Within DFT (PBEsol), Ba2ClGaO3 in P4/nmm is found to have an elastic stiffness constant C13 of 41.06 GPa, an elastic stiffness constant C33 of 81.22 GPa, an elastic stiffness constant C44 of 33.44 GPa, a Poisson's ratio (Voigt–Reuss–Hill average) of 0.274, a polycrystalline longitudinal elastic wave velocity vl of 4.502 km s⁻¹ and an aggregate shear-wave velocity VS of 2.513 km s⁻¹.
Ta3NbGa4 in Cm was studied in r2SCAN meta-GGA, where its volume per atom equals 16 Å³/atom.
Within DFT-LDA, ordered In0.25Al0.5Ga0.25As0.25P0.75 in Pm is found to have a calculated bandgap of 1.0 eV.
Within optB86b-vdW, C6MoNbTa4 in P3m1 is found to have a heat of formation of -0.6 eV/atom.
Within HSE06 hybrid DFT, F6LiNaSn in P312 is found to have a calculated bandgap of 7.7 eV.
NbZr2 in I4/mmm was studied in HSE06 hybrid DFT, where its volume per atom equals 21 Å³/atom.
Cu2CdSiSeTe3 in Cm was studied in HSE06 hybrid DFT, where its me* equals 0.12 m0.
Within HSE06 hybrid DFT, ordered Cd0.75Hg0.25Se0.5Te0.5 in P3m1 is found to have a calculated bandgap of 0.7 eV.
AgCr2BiF8 in I422 was studied in DFT (PBEsol), where its heat of formation equals -2.0 eV/atom.
Within PET-OMAD-S (machine-learned potential), Ca2Ti2SnSiO10 in C2 (+1.5% biaxial strain in the (010) plane) is found to have a strain energy per atom of 3.027 meV atom⁻¹ and a ⟨σ∥⟩ (tension positive) of 2.586 GPa.
Within DFT (PBEsol), GeIrNiTi in I-4m2 is found to have a frequency of the lowest Γ-point optical mode (negative values denote imaginary frequencies) of 121.5 cm-1.
Ge2W in I4/mmm was studied in r2SCAN meta-GGA, where its heat of formation equals 0.1 eV/atom.